isolated neutral Mo–I atom pair, lowest electronic state found, unrestricted calculation by scalar-relativistic r²SCAN -> net number of unpaired spins (0.8 Å apart) 1, net number of unpaired spins (0.9 Å apart) 3, net number of unpaired spins (1 Å apart) 3, net number of unpaired spins (1.1 Å apart) 3, net number of unpaired spins (1.2 Å apart) 3, net number of unpaired spins (1.3 Å apart) 1
reaction Mo(PhMe)2(g) + 14 H2O2(g) → Mo(s) + 14 CO2(g) + 22 H2(g) by optB88-vdW//rev-vdW-DF2 (remark: this method missed its lab check, putting depositions too far uphill) -> electronic reaction energy -36.38 eV, reaction free energy with each gas at 1 bar (200 °C) -52.33 eV, reaction free energy with each gas at 1 bar (300 °C) -54.80 eV, reaction free energy with each gas at 1 bar (400 °C) -57.29 eV
α-quartz silica, interstitial fluorine, charge 0, spin 1/2, about C1 symmetry, nucleus: Si with 4 O at 1.61 to 1.62 Å, 6.52 Å from the atom with the most spin by PBEsol on HSE06 geometries -> net spin on the atom (in its Voronoi cell) 0.001 electrons
TaCp(NH)(CO)2 adsorbed on N-terminated ε-TaN(10-11) by r²SCAN+rVV10//rev-vdW-DF2 (remark: the same calculation in rev-vdW-DF2 missed its lab check; some starts fell apart, so it may be short-lived) -> formation energy (against Ta(s), CH4(g), H2O(g), NH3(g) and H2(g)) 4.17 eV
the reaction SiBrCl3* → SiBrCl2* + Cl* on Si-terminated C49-TiSi2(021) (axes a < c < b) by harmonic transition-state theory on optB88-vdW//rev-vdW-DF2 (remark: the same calculation in rev-vdW-DF2 missed its lab check on barriers) -> log10 of the forward rate constant in s⁻¹ (200 °C) 5.9, log10 of the forward rate constant in s⁻¹ (300 °C) 7.0, log10 of the forward rate constant in s⁻¹ (400 °C) 7.8, log10 of the backward rate constant in s⁻¹ (300 °C, per site at unit coverages) -3.0, log10 of the reaction probability per collision from the gas (300 °C) -5.6
gaseous InCl3(NHMe2), name: trichloro(dimethylamine)indium by binary-encounter-Bethe (BEB) theory on Hartree-Fock orbitals with an ωB97M-V threshold (remark: not checked against measurements) -> total electron-impact ionization cross section at 12 eV 0.357 Å², total electron-impact ionization cross section at 15 eV 2.63 Å², total electron-impact ionization cross section at 20 eV 7.14 Å², total electron-impact ionization cross section at 30 eV 13.5 Å², total electron-impact ionization cross section at 50 eV 19.0 Å², total electron-impact ionization cross section at 70 eV 20.3 Å²
gas-phase reaction Si(NMe2)(OiPr)3 → Si(OiPr)3 + NMe2 by a collision-limit estimate on r²SCAN-D4//PBE0-D3(BJ) (remark: not checked against measurements) -> log10 of an upper bound on the high-pressure rate constant in s⁻¹ (200 °C) -22.8, log10 of an upper bound on the high-pressure rate constant in s⁻¹ (300 °C) -15.2, log10 of an upper bound on the high-pressure rate constant in s⁻¹ (400 °C) -9.9
silicon [Fd-3m], (111) cleavage with Zn replacing Si atoms at the fracture plane, 1 Zn per 4 primitive in-plane unit cells (planar density 1.95 × 10¹⁴ cm⁻²), electrically neutral cell, fracture plane between layers initially 2.36 Å apart by r²SCAN+rVV10 on r²SCAN geometries (remark: not checked against measurements) -> change in the rigid work of separation per Zn atom (from the pure crystal's) -1.08 eV, peak traction (in rigid separation, estimated at r2SCAN's peak opening) 21.0 GPa, relative change in the peak traction (from the pure crystal's, estimated at r2SCAN's peak opening) -7.8 %
wurtzite Al0.75Sc0.25N with Ga on 16.7% of the cation sites, (0001) film at +1% biaxial strain, one quasi-random Al28Sc12Ga8N48 cell, uniform polarization reversal through the layered hexagonal structure by DFT (r2SCAN) (remark: not checked against measurements) -> switching barrier 274.5 meV per formula unit, energy of the reversed state relative to the start, with the dopants left in place 4.6 meV per formula unit
sinoite (disilicon dinitride oxide), arsenic-for-oxygen substitution by DFT (r2SCAN) (remark: this charge state isn't settled) -> distance from the As atom to its nearest neighbour, Si (charge +1) 2.21 Å, displacement of the As atom from the lattice site (charge +1) 1.08 Å
3-layer stack of InSe in AbbA BccB AbbA stacking, site letters run upward through the stack, cations lowercase and anions uppercase by r²SCAN+rVV10 (remark: not checked against measurements) -> mean electrostatic potential at layer 2's atoms minus layer 1's (from the bottom) 10.7 mV, electron transfer upward from layer 1 to layer 2 0.24 ×10¹² cm⁻², mean electrostatic potential at layer 3's atoms minus layer 2's (from the bottom) -10.7 mV, electron transfer upward from layer 2 to layer 3 -0.24 ×10¹² cm⁻²
gaseous SnOI, name: iodooxotin by CCSD(T)//ωB97X-D3(BJ) (remark: not checked against measurements) -> vertical ionization energy 9.50 eV, adiabatic ionization energy (the cation is rearranged) 7.47 eV, adiabatic electron affinity 3.50 eV
reaction TaF5(g) + 39/4 SiH2Cl2(g) → TaSi2(s) + 5/4 SiF4(g) + 13/2 SiHCl3(g) + 13/2 H2(g) by ωB97M-V with measured sublimation enthalpies and rev-vdW-DF2's formation energy of the solid (remark: this method missed its lab check) -> reaction enthalpy at 298 K -3.72 eV
Si2H6 on the Si-terminated (111) surface of NiSi2 by rev-vdW-DF2 -> zero-point energy change on adsorption 0.02 eV, net Bader charge on the adsorbate -0.04 e, work function change on adsorption (one adsorbate per 1.15 nm²) -0.04 eV, highest harmonic wavenumber of the adsorbate 2150 cm-1
elementary step Ru(CH3)Cl3* + * → RuCl3* + CH3* on Al-terminated RuAl(100) by harmonic transition-state theory on optB88-vdW//rev-vdW-DF2 (remark: the same calculation in rev-vdW-DF2 missed its lab check on barriers; a bond is so stretched that an adsorbate may be little more than its pieces; further bonds break past the saddle) -> log10 of the backward rate constant in s⁻¹ (300 °C, per site at unit coverages) 3.4
reaction Al(C2H5)2(acac)* → Al(C2H5)(acac)* + C2H5* on Al-terminated θ-CuAl2(001), acac: acetylacetonate by optB88-vdW//rev-vdW-DF2 (remark: the same calculation in rev-vdW-DF2 missed its lab check) -> activation barrier from the adsorbed reactant 0.78 eV, energy of the transition state relative to the gas-phase reactant -1.44 eV
brookite TiO2(100) (Pbca, free-standing slab, 6 cation layers), indexed to lattice parameters 9.2, 5.4 and 5.1 Å, peroxo groups on both faces, from 1 added O per 28 Å² cell on each by r²SCAN+rVV10 (remark: not checked against measurements) -> surface stress along the cell's 5.12 Å edge (positive if tensile) -5.60 N/m, surface stress perpendicular to the cell's 5.12 Å edge (positive if tensile) -0.52 N/m, magnitude of the shear surface stress along the cell's 5.12 Å edge 0.00 N/m
cyclo[C(CH2CH3)(SiH3)CHCHCHCH] adsorbed on Ni/Si-terminated NiSi(010) (axes b < a < c) by rev-vdW-DF2 (remark: this method missed its lab check on binding energies) -> harmonic free energy of adsorption at 10 Pa (200 °C) -1.15 eV, harmonic free energy of adsorption at 10 Pa (300 °C) -0.82 eV, harmonic free energy of adsorption at 10 Pa (400 °C) -0.49 eV
reaction CH2C* → CH2* + C* on Sc/Si-terminated ScSi(010) (axes c < a < b) by r²SCAN+rVV10//rev-vdW-DF2 (remark: not checked against measurements; the program warned about an electronic state) -> reaction energy (each species adsorbed separately) 0.97 eV
gaseous CoF3, name: cobalt trifluoride by ωB97X-D3(BJ) -> harmonic wavenumber (mode 1 of 6 in ascending order) 156 cm-1, harmonic wavenumber (mode 2 of 6 in ascending order) 160 cm-1, harmonic wavenumber (mode 3 of 6 in ascending order) 162 cm-1, harmonic wavenumber (mode 4 of 6 in ascending order) 669 cm-1, harmonic wavenumber (mode 5 of 6 in ascending order) 741 cm-1, harmonic wavenumber (mode 6 of 6 in ascending order) 742 cm-1
Si2N2O/Si(001), Si atom (bonded to 4 Si at 2.30 to 2.53 Å; 1.3 Å into the Si from the interface) in a stack by HSE06 ΔSCF (remark: atoms' shifts narrowly missed their lab check; one small model of the interface; the frozen core made Si's shifts 12% too large in test molecules) -> core-level Si 2p binding-energy shift (relative to the mean line inside the Si) -0.17 eV
bare amorphous InGaZnO4, O atom (bonded to H and C, and to Zn of the surface; donating an H bond to O) of intact adsorbed iPrOH, coverage 0.86 per nm² by r²SCAN ΔSCF on r²SCAN+rVV10 geometries (remark: its lab check passed, but had no case like this; one small patch, and a learned potential made the glass) -> core-level O 1s binding energy (from the vacuum level of the adsorbate-free surface, calibrated to one measured line) 538.69 eV, core-level O 1s binding-energy shift (relative to the substrate's own line) 2.66 eV, initial-state part of the O 1s shift (relative to the substrate's own line) 1.45 eV, final-state (screening) part of the O 1s shift (relative to the substrate's own line) 1.21 eV
isolated neutral Ca–Ba atom pair, energies in the center-of-mass system, collision at zero impact parameter, lowest state found by scalar-relativistic ωB97M-V (remark: not checked against measurements) -> distance of closest approach (at 1 eV) 3.236 Å, distance of closest approach (at 3 eV) 2.360 Å, distance of closest approach (at 10 eV) 1.904 Å, distance of closest approach (at 30 eV) 1.545 Å, distance of closest approach (at 100 eV) 1.174 Å, distance of closest approach (at 300 eV) 0.879 Å
the reaction RuF5* + BH2* → RuF4* + BH2F* on Ru(0001) by harmonic transition-state theory on r²SCAN+rVV10//rev-vdW-DF2 (remark: the same calculation in rev-vdW-DF2 missed its lab check on barriers; further bonds break past the saddle) -> log10 of the forward rate constant in s⁻¹ (200 °C, per site at unit coverages) 7.6, log10 of the forward rate constant in s⁻¹ (300 °C, per site at unit coverages) 8.4, log10 of the forward rate constant in s⁻¹ (400 °C, per site at unit coverages) 9.1
gas-phase ion-pair formation e⁻ + Mg(EtCp) → Mg⁺ + EtCp⁻ + e⁻ by PBE0-D3(BJ)//ωB97X-D3(BJ) (remark: not checked against measurements) -> thermochemical threshold energy at 0 K 7.83 eV
pristine (-111) facet of m-ZrO2, O atom (bonded to H and C, and to Zr of the surface; donating an H bond to O) of intact adsorbed MeOH, adsorbate coverage of 0.75 per nm² by HSE06 ΔSCF on r²SCAN+rVV10 geometries (remark: not checked against measurements) -> core-level O 1s binding-energy shift (relative to O bonded to H and C in gaseous MeOH) -1.31 eV
Ge-substituted Pca2₁ Hf0.5Zr0.5O2, 6.25% of cation sites, (001) thin film under -1% epitaxial strain, equal biaxial, one Hf15Zr15Ge2O64 SQS supercell, single-domain, Cartesian 1 along the longest lattice vector of the polar cell, 3 along +P with fluorite as the zero of polarization by r²SCAN+rVV10 -> clamped-ion piezoelectric constant e33 0.61 C/m², internal-strain part of the piezoelectric constant e33 -2.08 C/m², clamped-ion elastic constant C33 455 GPa
N-substituted m-phase ZrO2 (P21/c) with an anion-site N fraction of 6.25% and a compensating O-vacancy fraction of 3.12%, no external stress, supercell composition Zr32O58N4 by r²SCAN+rVV10 -> effective coordination number of Zr 6.5, mean bond length of Zr 2.141 Å, effective coordination number of O 3.4, mean bond length of O 2.143 Å, effective coordination number of N 3.8, mean bond length of N 2.134 Å
amorphous In-Ga-Zn oxide (In:Ga:Zn = 1:1:2), O atom (bonded to 1 In, 1 Ga and 2 Zn at 1.91 to 2.43 Å), defect-free, quenched sample 3 by r²SCAN with semicore states (remark: such values missed their lab check; a learned potential made the glass) -> quadrupole coupling C_Q of ¹⁷O 3.58 MHz
bare Rh(111), surface Rh atom (bonded to 9 Rh, and to Cl and Mo of the adsorbate; 0.2 Å above the adsorbate-free surface's top heavy atom; one of 2 alike) beside the adsorbed product of the step MoCl5 → MoCl4* + Cl*, coverage 1.01 per nm² by r²SCAN ΔSCF on r²SCAN+rVV10 geometries (remark: its lab check passed, but had no case like this; the product may have lower forms) -> core-level Rh 3d5/2 binding energy (from the Fermi level, calibrated to one measured line) 306.97 eV, core-level Rh 3d5/2 binding-energy shift (relative to the substrate's own line) -0.25 eV, initial-state part of the Rh 3d5/2 shift (relative to the substrate's own line) -0.32 eV, final-state (screening) part of the Rh 3d5/2 shift (relative to the substrate's own line) 0.07 eV
the reaction SiCl3F* → SiCl3* + F* on Si-terminated tetragonal MoSi2(112) by r²SCAN+rVV10//rev-vdW-DF2 (remark: not checked against measurements) -> reaction energy (each species adsorbed separately) -1.29 eV
dissociation of CrO2I2 into CrOI2 and O in the gas phase by r²SCAN-D4//ωB97X-D3(BJ) (remark: not checked against measurements; the double hybrid and the other functionals disagree) -> bond dissociation energy at 0 K 4.82 eV